First-principles data

With r²SCAN, we obtain for a neutral oxygen interstitial (O(i)) in ordered Ge0.5Si6.5C (Cm) (supercell of 32 atoms) an electronic density of states near the Fermi level (within about 0.4 eV) of 0.076 states/eV per atom.
With r²SCAN, we obtain for a neutral La vacancy in MgLa2Sn9 (P4/mmm) (24-atom cell) an electronic density of states near the Fermi level (within about 0.4 eV) of 0.476 states/eV per atom.